Calculated properties

Calculations on detachment of CH3 from surface-bound Al(CH3), with both CH3 and Al staying adsorbed, on Al/Ir-terminated IrAl(110) with RPBE//rev-vdW-DF2 (remark: the barrier may be too low, as DFT didn't follow the whole path) yield an activation energy from the adsorbed reactant of 1.93 eV.
With ωB97M-V/C-PCM//B3LYP-D4, we obtain for hydrolytic Si–N scission by the acid H3O⁺(aq) in a Si(OH)3-NH2 cluster representing silicon nitride (1 further explicit water, etchant at 1 mol/L, associative path) (remark: this method missed its lab check; with so few waters the separated reactants lie too high, so the etchant seems too reactive; ωB97M-V's Si-N barriers are far below those from measured etch rates) a Gibbs free energy barrier at 25 °C (largest rise from the reactants or any preceding minimum) of 44.7 kJ mol⁻¹ and a log10(k_Eyring/s⁻¹) per bond at 25 °C with 1 mol/L etchant of 5.0.
With r2SCAN+rVV10, we obtain for NaCl-type MgO with 1 Be substituted for Mg per 16 formula units (epitaxial (111) film at -2% misfit strain, monoclinic Cm) (remark: not checked against measurements) a strain energy with respect to the stress-free structure of 15.4 meV per formula unit and a mean in-plane stress σ∥ (tension positive) of -7.9 GPa.
Calculations on substitutional Br on the Se site in freestanding 2H-MoSe2 monolayer with r2SCAN+rVV10 + SOC (remark: such values missed their lab check) yield a trap level Et − Ev (+/0) of 0.92 eV, a trap depth Ec − Et (+/0) of 0.55 eV, a charge-state transition energy E(+1/0) on the absolute vacuum scale of -4.57 eV, a trap level Et − Ev (0/-) of 1.64 eV, a trap depth Ec − Et (0/-) of -0.17 eV and a charge-state transition energy E(0/-1) on the absolute vacuum scale of -3.84 eV.
With a collision-limit estimate on PBE0-D3(BJ), we obtain for the gas-phase reaction SiMe → Si + Me (remark: not checked against measurements) an upper-bound log10 k(p→∞) at 200 °C, with k in s⁻¹ of -16.3, an upper-bound log10 k(p→∞) at 300 °C, with k in s⁻¹ of -10.6 and an upper-bound log10 k(p→∞) at 400 °C, with k in s⁻¹ of -6.7.
Calculations on a Ga atom (bonded to 4 O; 4.00 Å from the defect) at interstitial H (charge +1; as a hydroxyl; nearest metals Ga at 2.3 Å, In at 2.8 Å, In at 2.9 Å, In at 3.2 Å and In at 3.3 Å) in low-density a-InGaZnO4 (ρ = 5.53 g/cm³) with DFT-r2SCAN (remark: not checked against measurements; a learned potential made the glass; without the cell's charged background, about 0.2 eV higher per unit of positive charge; with the core hole its sign may differ) yield an initial-state contribution to the Ga 1s binding energy shift from the average over Ga atoms in the defect-free film of 0.06 eV and an initial-state ΔBE(Ga 1s) vs. the same atom without the defect of 0.11 eV.
Calculations on SiH3OH_ads → SiH2OH_ads + H_ads on silicon-terminated Mo5Si3(110) with harmonic transition-state theory on rev-vdW-DF2 (remark: this method missed its lab check on barriers; only an estimate, as no saddle converged) yield a base-10 logarithm of the forward reaction rate constant in s⁻¹ at 200 °C of 9.8, a base-10 logarithm of the forward reaction rate constant in s⁻¹ at 300 °C of 10.3, a base-10 logarithm of the forward reaction rate constant in s⁻¹ at 400 °C of 10.7, a log10 of the reverse rate constant in s⁻¹ at 300 °C, per site at unit coverages of 4.7 and a log10 γ at 300 °C, γ = reaction probability per gas-surface collision of 0.0.
Calculations on the transformation of W(O)2(OH)(OW(O)2(OH)) into W(O)2Cl(OH) and W(O)2(OH)2 by reaction with HCl under aqueous conditions (in pure water, 1 M undissociated molecules, continuum solvation only) with DLPNO-CCSD(T)/CBS//B3LYP-D4 plus ωB97M-V/SMD solvation (remark: checked against only a few measurements) yield a change in Gibbs energy on reaction at 25 °C of 2.2 kJ mol⁻¹.